Calculated properties

OI-hafnium(IV) oxide, (010) surface plane, 5.0 Å slab
functional: DFT-HSE06
calculated band gap: 5.41 eV
measured: bulk HfO2 (phase not stated): band gap 5.8 eV

TaMo3 (space group P-1, no. 2)
functional: DFT-r2SCAN
density of states within about 0.4 eV of the Fermi level: 0.466 states/eV per atom